## indium vanadate-I
r²SCAN results
electrons per atom (filled shells, O 2p): 4.8
band centre from the valence band top (filled shells, O 2p): -2.13 eV

## Au3PdCa3 in C2/m, No. 12
r²SCAN results
states at the Fermi level: 0.32 per eV per atom